LDA run on AsBiGaIn (P3m1, #156), +2% (11-20) biaxial strain finished: V/N = 29.5 A^3/atom
PET-OMAD-S (machine-learned potential) run on AlGa3P3Sb (R3m, #160) finished: single-crystal elastic constant C44 = 34.62 GPa, Voigt-Reuss-Hill Poisson ratio ν_VRH = 0.263, estimated Vickers hardness (empirical correlation) = 5.974 GPa, speed of sound (longitudinal, polycrystalline) = 5.390 km/s, polycrystalline transverse sound velocity = 3.057 km/s, elastic Debye temperature θD = 360.6 K
PBE run on GeS (F-43m, #216), at 2 GPa (remark: doubtful: it includes the strain energy of another functional's geometry) finished: enthalpy relative to the rock-salt phase = 346.8 meV per atom
r2SCAN run on B2 CoTi (Pm-3m) (remark: without LO-TO splitting) finished: highest Γ-point phonon frequency = 244 cm⁻¹
r2SCAN run on Cd2STe (P-4m2, #115) finished: theoretical electronic band gap = 0.86 eV
PBE+D3(BJ) run on Sb4OSe4Te (Cm) finished: V/N = 26.4 A^3/atom
GFN1-xTB (tight binding) run on As5Ga6P (P3m1, #156) finished: isotropic shear modulus μ (Hill approximation) = 26.54 GPa, VRH-averaged elastic modulus E = 69.05 GPa, single-crystal elastic constant C11 = 97.92 GPa, single-crystal elastic constant C12 = 44.75 GPa, single-crystal elastic constant C13 = 34.34 GPa, single-crystal elastic constant C33 = 97.64 GPa
LDA run on Al3AsSb2 (Imm2, #44), (001) plane strained biaxially by +2.4%, remaining dimensions unchanged (remark: without LO-TO splitting) finished: highest Γ-point phonon frequency = 326 cm⁻¹
RPBE run on β-NiZn (Pm-3m, #221) finished: theoretical electronic band gap = 0.00 eV
PBEsol run on In2N5Sc3 (I4/mmm, #139), -0.75% (110) biaxial strain (remark: doubtful: the gap is so narrow that the bands may be inverted) finished: direction-averaged hole mass mh (harmonic mean) = 0.477 m0
PBEsol run on CoCuNb (Imma, #74) finished: lattice constant a = 4.678 Å, b lattice parameter = 4.843 Å, length of lattice vector c = 6.755 Å, crystallographic density Dx = 9.348 g/cm^3, avg. NN distance rNN = 2.498 Å, min. Cu–1NN distance = 2.339 Å
PET-OMAD-S+D3(BJ) (machine-learned potential) run on CaGe4Mg7 (P-43m, #215) finished: isotropic shear modulus μ (Hill approximation) = 35.68 GPa, VRH-averaged elastic modulus E = 87.31 GPa, single-crystal elastic constant C11 = 104.0 GPa, single-crystal elastic constant C12 = 26.92 GPa, single-crystal elastic constant C44 = 33.90 GPa